DFT results

Within PBEsol, CaY8 intermetallic in I4/mmm is found to have a stiffness matrix element C33 of 54.45 GPa, a stiffness matrix element C44 of 31.49 GPa, a Hill-averaged Poisson ratio of 0.260, a longitudinal sound velocity v_l (polycrystalline) of 3.893 km s⁻¹, a polycrystalline shear wave velocity of 2.219 km s⁻¹ and a Debye characteristic temperature from elastic data of 232.3 K. Within r2SCAN, the (110) surface of silver tin telluride (Ag2SnTe3) in Cmc21 (d_slab = 6.7 Å) is found to have a γ_surf of 0.25 J m-2. FeRh2Al3 intermetallic in P4/mmm was studied in LDA (remark: doubtful: it includes the strain energy of another functional's geometry), where its E_f equals -0.91 eV per atom. iridium bismuth oxide (IrBiO4) in P21/c was studied in r2SCAN, where its mean density of states in a window of roughly ±0.4 eV centred on E_F equals 0.538 states/eV per atom. Within SevenNet-0 (machine-learned potential), the (11-20) surface of Al1 Ga3 P2 Sb2 in R3m (d_slab = 6.1 Å) is found to have a γ_surf of 0.44 J m-2. Within HSE06, Fe6CoPt2Ni in P4mm is found to have a calculated bandgap energy of 0.00 eV. Within PBEsol, the point defect Sn_Al in ZnGa8Al2 intermetallic in Cmmm (substituted fraction x = 1/6) (remark: doubtful: it relaxed to a cell whose proportions differ from the given one's by over 8%) is found to have an energy of substitution of 0.21 eV. Within HSE06, the (001) surface of ruthenium palladium nickel germanide (RuPd2NiGe2) in P42/nmc (d_slab = 6.4 Å) (remark: doubtful) is found to have a mean density of states in a window of roughly ±0.2 eV centred on E_F of 0.626 states/eV per atom. Ag1 Ge1 In1 O4 in I-4 was studied in r2SCAN, where its E_f equals -1.39 eV per atom. Within GAM, the (0001) surface of Pt2AuAg3 intermetallic in P-3m1 (d_slab = 14.1 Å) is found to have a WF of 4.60 eV. Within PBEsol, the point defect Pb_Nb (site 2 of 2) in tantalum niobium vanadium nitride (Ta2Nb3VN6) in P-6m2 (substituted fraction x = 1/12) is found to have an energy of substitution of 6.89 eV. Within MACE-MPA-0 (machine-learned potential), lanthanum palladium germanide (La2Pd2Ge) in P4/mbm is found to have a V/N of 24.1 Å3/atom. YGaAl2 in P4/mmm was studied in r2SCAN, where its mean density of states in a window of roughly ±0.4 eV centred on E_F equals 0.317 states/eV per atom. The (110) surface of TiV2Ru intermetallic in F-43m (d_slab = 6.4 Å) was studied in HSE06, where its WF equals 4.65 eV. The point defect As_Ge in nickel aluminum germanide (Ni5Al2Ge) in C2/m (substituted fraction x = 1/4) was studied in r²SCAN+rVV10, where its mean density of states in a window of roughly ±0.4 eV centred on E_F equals 0.545 states/eV per atom. Within r²SCAN+D3(BJ), a 2D form of Ge5 S4 Se8 Sn1 (remark: doubtful: it includes the strain energy of another functional's geometry) is found to have a mixing energy relative to isostructural Sn3S2Se4 and Ge3S2Se4 sheets of -0.550 meV/atom.